Simulation summary

r2SCAN predicts that Ba4Cu3ScO9 (Pm-3n) (at T = 300 K) has a median heat-carrier MFP of 36 nm, a v_median of heat-carrying phonons of 2.9 km/s and a median τph (heat carriers) of 11 ps.
r2SCAN + SOC predicts that holes in Sr2CaPN (P4/mmm) (remark: The undoped crystal's own electrons and holes change the coefficient by 10 μV/K or more up to 10¹⁹ per cm³ at 900 K, and the second set's often at heavier doping and lower temperature too. Those values hang on the gap, and on giving electrons and holes the same relaxation time. r2SCAN usually makes a gap too narrow. HSE06 gives these bands a gap of 1.06 eV) has a S at carrier concentration 1e+18 cm⁻³ and T = 300 K of 449 μV K⁻¹, a S at carrier concentration 1e+19 cm⁻³ and T = 300 K of 256 μV K⁻¹, a S at carrier concentration 1e+20 cm⁻³ and T = 300 K of 99 μV K⁻¹ and a S at carrier concentration 1e+21 cm⁻³ and T = 300 K of 37 μV K⁻¹.